Simulation summary

crystal; symmetry; system; theory; remark; result
TaNBrCl; C2/m; -; r2SCAN+rVV10; -; average volume per atom 22.2 A^3/atom
WFeN2; P6_3/mmc; -; DFT-r2SCAN; -; bulk modulus K 296 GPa
Sn3Ir2Ge; R3m; -; DFT-r2SCAN; -; average volume per atom 20.5 A^3/atom
ReNdBa2O6; C2/m; -; DFT-r2SCAN; -; "mass density 7.48 g cm⁻³; signed distance to the hull of all other phases (positive above) 15 meV/atom"
MnCo4Ge6; I-42m; -; DFT-r2SCAN; -; bulk modulus K 146 GPa
Sn3S2O24Se4; P-1; -; r2SCAN+rVV10; -; "energy of the next band above the CBM at the same k-point, relative to the CBM 1.63 eV; smallest separation ΔE_min to the next band for near-edge hole states 0.01 eV; smallest principal effective mass of holes 6.72 m_0; hole effective mass in the heaviest direction 26.55 m_0; magnitude of the exchange splitting of the valence band edge 0.00 eV; splitting between the top two valence bands at the VBM 0.13 eV"
Ir5Ge3; R-3m; (01-12) face; DFT-r2SCAN; -; γ_surf 1.75 J m-2
SnPb19O20; P4; -; DFT-r2SCAN; -; average volume per atom 21.2 A^3/atom
LaNi2B2C (lanthanum nickel borocarbide); I4/mmm; -; DFT-r2SCAN; -; formation enthalpy -0.47 eV/atom
MgGa2GeN4; Pmn21; -; DFT-r2SCAN; -; average volume per atom 11.5 A^3/atom
Be3B2N4; P6_3mc; -; a fit to the RPA's screening (on r2SCAN's bands); -; reciprocal screening length 1.56 Å⁻¹
Au3Y; Pmmn; -; DFT-r2SCAN; -; total magnetic moment per atom 0.00 Bohr magnetons per atom
Ba4SrH4(CN2)3; P4/mbm; -; r2SCAN+U ΔSCF, scaled to measurement; -; estimated E_abs (Ce³⁺, lowest 4f→5d) 2.02 eV
β-Mo2NdRbO8; -; -; r2SCAN+rVV10; -; "shear modulus G 16 GPa; elastic modulus (E) 43 GPa"
Mo2W10Sc5Li2Na; P4mm; -; DFT-r2SCAN; the magnetic order is undecided; "maximum local magnetic moment 0.69 Bohr magnetons; saturation magnetic polarisation Js 0.00 T; absolute value of the spin polarization at EF 0.00 %; energy of the lowest non-ferromagnetic order relative to the ferromagnetic state -0.3 meV per magnetic atom"
Pt8LiNa7As8S16; P1; (-211) face, against: InP; r2SCAN+rVV10; a learned potential puts a cut that couldn't be used 0.12 J/m² lower; "depth of the valence band maximum below the vacuum level in semilocal DFT 5.95 eV; semilocal EA 4.12 eV"